First-principles data

SbNbAs2F2 [P-6m2] | PBE+D3(BJ) | formation energy: -0.8 eV per atom